Calculated properties

Crystal; Space group; Case; Method; Remark; Result
product complex of the gas-phase abstraction Ru(EtCp)2 + F → Ru(cyclo[C(CHCH3)CHCHCHCH])(EtCp) + HF; -; spin multiplicity 2; PBE0-D3(BJ)//ωB97X-D3(BJ); not checked against measurements; enthalpy at 298 K relative to the separated reactants -220.2 kJ/mol
amorphous indium hafnium oxide (In:Hf = 5:1 in atomic ratio) with interstitial hydrogen; -; q = +1, O–H group with O–In = 2.14, 2.18, 2.59 Å and H···O = 1.44 Å to the next O; DFT (r2SCAN); "a learned potential made the glass; this method's wavenumbers just missed their lab check"; "harmonic O-H stretch wavenumber 2414 cm-1; O-H bond length 1.031 Å; Bader charge of H 0.62 e"
interstitial Fe atom close to the interface between SiO₂ and Si(001) (model no. 2); -; 1.5 Å into the Si from interface 1, bonded to 4 O at charge +2, bonded to 6 Si at charge -2, Fermi level at the VBM of Si, against bcc Fe; hybrid DFT (HSE06); "one site in one model; includes a wider rearrangement of the stack; a hybrid's energy for a metal is a doubtful reference; not checked against measurements"; formation energy (charge -1) 3.89 eV
hydroxylated m-HfO₂(1̄11) with terminal and bridging OH coverages of 2.3 and 2.3 nm⁻²; -; C atom (bonded to H, C and 2 Co) of intact adsorbed dicobalt hexacarbonyl tert-butylacetylene, surface coverage 0.76 nm⁻²; r2SCAN+rVV10; -; "bond length C-H 1.08 Å; bond length C-C 1.34 Å; shortest bond length C-Co 1.94 Å; longest bond length C-Co 1.95 Å; height above the adsorbate-free surface's top heavy atom 2.2 Å"
α-AlF₃(011̄2) with a single AlF₃ ad-unit; -; ligand transfer F* + Zn(CH3)2 → CH3* + ZnF(CH3), which hands CH3 to the added Al atom (originally bonded to 5 F), A = 1.92 nm² per surface cell; HSE06-D3(BJ)//r2SCAN+rVV10; r2SCAN+rVV10 missed its lab check on barriers; "activation barrier (from the adsorbed state) 1.36 eV; transition-state energy (relative to the separated reactants) 0.44 eV; reverse barrier (from the adsorbed products) 1.26 eV"
gaseous Rh(hfac)(CO)2; -; name: dicarbonyl(hexafluoroacetylacetonato)rhodium; binary-encounter-Bethe (BEB) theory on G0W0 levels//ωB97X-D3(BJ); not checked against measurements; "electron-impact ionization rate coefficient (Maxwellian electrons, kT = 2 eV) 4.8e-16 m³/s; electron-impact ionization rate coefficient (Maxwellian electrons, kT = 3 eV) 3.8e-15 m³/s; electron-impact ionization rate coefficient (Maxwellian electrons, kT = 5 eV) 2.6e-14 m³/s; electron-impact ionization rate coefficient (Maxwellian electrons, kT = 10 eV) 1.6e-13 m³/s"
P on Si's site with added H near the interface of nitrided SiO2 on the polar faces of 4H-SiC; -; 3.3 Å into the 4H-SiC from interface 1, the Si face, (0001), of 4H-SiC against nitrided SiO2; DFT (r2SCAN); "one site in one model; the passivant doesn't stay bonded at the defect; not checked against measurements"; "binding energy (positive if bound) relative to interstitial H 4.9 Å into the 4H-SiC (Fermi level at mid-gap of 4H-SiC) 1.01 eV; binding energy (positive if bound) relative to interstitial H 4.9 Å into the 4H-SiC (Fermi level at the CBM of 4H-SiC) 1.12 eV"
monoclinic ZrO₂; No. 14; Ta_Zr-Ca_Zr associate, charge 0, spin 1/2, about C1 symmetry, nucleus: Zr with 7 O at 2.07 to 2.22 Å, 2.22 Å from the atom with the most spin; DD-PBE0 on HSE06 geometries; "this charge is never the stable one; the isotropic part lacks core polarization"; axial ⁹¹Zr hyperfine coupling b (A∥ = a + 2b) 0.43 MHz
α-cristobalite SiO₂(101) slab bearing 4.9 single silanols (≡Si-OH) per square nanometer of surface; -; "band of the bend of OH bonded to Si (mixed with the Si-O stretch of OH bonded to Si; motion of the slab's own bonds; one mode per cell) at the reacting site before the step O-H* + InMe3 → O-InMe2* + CH4, A_cell = 1.6 nm²"; DFT (PBEsol); "not checked against measurements; rough, from few k-points"; infrared intensity (per cell, summed over both in-plane directions) 110 km/mol
4H-SiC; -; vanadium replacing Si next to Ga replacing Si, at the h site of Si and the k site of Si, spin moment 1 μB in charge state -1 and 2 μB in charge state -2; DD-r2SCAN; the pair isn't bound at some charges; "transition level above valence band (-1/-2) 2.65 eV; transition level below conduction band (-1/-2) 0.85 eV"
antipolar orthorhombic (Pbca) Hf0.75Zr0.25O2 with Al on 6.25% of the cation sites and compensating vacancies on 1.56% of the O sites; -; stress-free, one quasi-random Hf23Zr7Al2O63 cell; DFT (PBEsol); not checked against measurements; energy relative to the polar Pca21 phase -1.8 meV per formula unit
GaSb; F-43m; under a constant hydrostatic tension of 2 GPa, in tension along [111], other stresses relaxed, stress and strain counted from the hydrostatic state; DFT (r2SCAN); -; "volume change (at 1% tensile strain) 0.7 %; volume change (at 2.5% tensile strain) 1.9 %; volume change (at 5% tensile strain) 3.8 %; volume change (at 7.5% tensile strain) 5.9 %; volume change (at 10% tensile strain) 8.1 %; volume change (at 12.5% tensile strain) 10.5 %"